Calculated properties

Task: estimate the r²SCAN result for Ti7Pd11In2 in P4/mmm.
Answer: shear modulus 38 GPa and Young's modulus 105 GPa

Task: estimate the r2SCAN+rVV10 result for CaBeI4 in P21/c.
Answer: volume 37 Å³/atom

Task: estimate the r²SCAN result for the (11$\bar{2}$1) facet of Mg$_{3}$Pt$_{3}$Au$_{2}$Be in P$\bar{6}$2m, no. 189.
Answer: surface energy 1.3 J/m2

Task: estimate the HSEsol result for Ag$_{4}$PbMg$_{7}$Ga$_{4}$Se$_{16}$ in P1, no. 1.
Answer: volume 26 Å³/atom

Task: estimate the r²SCAN result for Sr5CuIn2 in Ima2.
Answer: shear modulus 12 GPa and Young's modulus 31 GPa

Task: estimate the r²SCAN result for NaBiO$_{3}$ (sodium metabismuthate) in R$\bar{3}$c, no. 167.
Answer: bulk modulus 67 GPa

Q: What does PBEsol give for the (11$\bar{2}$0) facet of CaRh$_{3}$Zn$_{2}$ in P6/mmm, no. 191?
A: The surface energy is 1.6 J/m2.

Task: estimate the r2SCAN+U result for Co$_{8}$(TeO$_{4}$)(SO$_{4}$)$_{7}$ in Pm, no. 6.
Answer: energy of formation -1.5 eV/atom